Within LC-ωPBE-D3(BJ)/SMD//B3LYP-D4, Si–O bond cleavage in Si(OH)$_{2}$F-OSi(OH)$_{3}$ (SiO$_{2}$ cluster model) by HF$_{2}$⁻ and NH$_{4}$⁺ in aqueous solution (extra explicit H2O: 3, etchant: 1 mol/L, preassociated, mechanism: associative) (remark: this method missed its lab check; the change with temperature is unreliable) is found to have a log10(k$_{Eyring}$/s⁻¹) per bond at 80 °C with 1 mol/L pre-associated etchant of 3.6. the aqueous oxidation of the Si-Si bond of SiH3-SiH3 (a cluster model of silicon) by H2O2 with HCl (3 further explicit waters, etchant at 1 mol/L, its parts already together, one-step oxidation) was studied in PBE0-D3(BJ)/SMD//B3LYP-D4 (remark: this method missed its lab check; the change with temperature is unreliable), where its log10(k$_{Eyring}$/s⁻¹) per bond at 80 °C with 1 mol/L pre-associated etchant equals -6.8.